At the DFT (r2SCAN) level, orthorhombic Hf2ZrAl3 in No. 65 (remark: without LO-TO splitting) shows a highest zone-center phonon frequency of 306 cm⁻¹.
At the DFT (LDA) level, rhombohedral Rh2PtNiAl4 in No. 166 shows a density of states within about 0.2 eV of the Fermi level of 0.574 states/eV per atom.
At the LDA (VWN) level, rhombohedral ZrOHI in No. 166 (at a pressure of 4 GPa) shows a computed band gap of 2.08 eV.
According to PET-OMAD-S (machine-learned potential), tetragonal NbPtAl2 in No. 123 has a lowest optical phonon at the zone centre (negative if imaginary) of 92.01 cm⁻¹.
At the DFT (r2SCAN) level, orthorhombic MoSiB4 in No. 71 shows a density of states within about 0.2 eV of the Fermi level of 0.249 states/eV per atom, a Drude plasma energy (mean over directions) of 6.256 eV and a resistivity times mean free path, ρλ (mean over directions) of 10.06 10⁻¹⁶ Ω m².
At the DFT (r2SCAN) level, monoclinic Ga2O3 (-2% strain applied along the [010] axis) shows a lowest optical phonon at the zone centre (negative if imaginary) of 110.1 cm⁻¹, a mean lattice thermal conductivity at 300 K of 20.74 W/(m K) and a mean lattice thermal conductivity at 300 K with a single isotope of each element of 20.98 W/(m K). Experimentally, unstrained Ga2O3 (β, C2/m) has a thermal conductivity of 21 W/(m K).
According to DFT-PBEsol, hexagonal Ca2Zn2SiAs in No. 187 has a computed band gap of 0.00 eV.
At the DFT (r2SCAN) level, LaTiNO2 in I212121 shows a lattice constant a of 5.614 Å, a lattice constant b of 5.629 Å, a lattice constant c of 7.778 Å, a density of 6.291 g/cm³ and a mean distance to the nearest neighbour of 2.078 Å.
According to DFT (r2SCAN), monoclinic HfTi2Fe2OsAl6 in No. 8 has a mean distance from Os to its 14 nearest neighbours of 2.820 Å and a mean distance from Fe to its 14 nearest neighbours of 2.809 Å.
According to DFT (r2SCAN), cubic ZrTaZn4 in No. 216 has a volume of 15.5 Å³ per atom.
According to r2SCAN+D3(BJ), monoclinic Zr2TaSe4Te2 in No. 12 has a volume of 26.4 Å³ per atom.
At the MACE-MPA-0 (machine-learned potential) level, In2PSb in P3m1 shows a volume of 31.1 Å³ per atom.